Calculated properties

DD-PBE0 on HSE06 geometries run on diamond cubic Si in Fd-3m, Fe_Si, charge -1, spin 5/2, about Td symmetry, nucleus: Si with 4 Si at 2.35 to 2.36 Å, 5.94 Å from the atom with the most spin, mean of 12 alike finished: spin density integrated over the atom's Voronoi cell = 0.021 electrons
HSE06 run on 4H-SiC in P63mc, Ni on Si's site, 4H polytype, charge 0, spin 1, on the hexagonal site of Si, about Cs symmetry, nucleus: Si with 4 C at 1.87 to 1.89 Å, 3.11 Å from the atom with the most spin, mean of 2 alike finished: spin density integrated over the atom's Voronoi cell = 0.013 electrons, Ns↑ − Ns↓ in the atom's PAW sphere = 0.002 electrons, spin-up minus spin-down p occupation in the atom's PAW sphere = 0.004 electrons, d contribution to the site's PAW-sphere spin magnetisation = 0.003 electrons
DD-PBE0 on HSE06 geometries run on monoclinic HfO2 in P2_1/c, Si_Hf–V_Hf, charge -3, spin 1/2, about C1 symmetry, nucleus: Hf with 7 O at 2.04 to 2.27 Å, 4.28 Å from the atom with the most spin finished: spin density integrated over the atom's Voronoi cell = 0.001 electrons